Calculations on holes in triclinic C16H12Ag2N8 (space group P-1, #2) with HSE06 + SOC yield a largest ratio of power factor to scattering time at 300 K of 5.0 ×10¹⁰ W/(m K² s), a largest ratio of power factor to scattering time at 600 K of 8.3 ×10¹⁰ W/(m K² s) and a largest ratio of power factor to scattering time at 900 K of 8.7 ×10¹⁰ W/(m K² s).
With HSE06 + SOC, we obtain for holes in Li2UO4 (space group Pnma) (remark: The holes are so heavy that they may hop rather than move in bands, which the calculation assumes) a largest ratio of power factor to scattering time at 300 K of 11 ×10¹⁰ W/(m K² s), a largest ratio of power factor to scattering time at 600 K of 15 ×10¹⁰ W/(m K² s) and a largest ratio of power factor to scattering time at 900 K of 16 ×10¹⁰ W/(m K² s).